First-principles data

compound; space group; functional; result
Cs3AgPt2Te4; Immm; DFT (r2SCAN); enthalpy of formation -0.79 eV atom⁻¹
InOs₂Zn₂; I4/mmm, No. 139; DFT (r2SCAN); bulk modulus 189 GPa
SnGe2Se6; Fdd2; HSEsol; enthalpy of formation -0.33 eV atom⁻¹
CsAlH2; Cmcm; DFT (r2SCAN); "calculated density 2.81 g/cc; decomposition energy ΔEd (compound minus competing phases) 2 meV per atom; cohesion energy 2.50 eV atom⁻¹"
BiCs₂IO₆; Fm3̄m, No. 225; r2SCAN+rVV10; "calculated density 7.31 g/cc; cohesion energy 3.41 eV atom⁻¹"
FeHfO₁₃Ta₄; Amm2, No. 38; DFT (PBE); mean atomic volume 13.7 Å³/atom
Sr2MgWO6; I4/m; DFT (r2SCAN); magnetic moment per atom 0.00 Bohr magnetons per atom
Mn₂OSe; P4̄m2, No. 115; a study of an altermagnet's splitting in HSE06 (with r2SCAN's k-mesh correction); mean altermagnetic spin-splitting energy calculated with the HSE06 hybrid functional 0.463 eV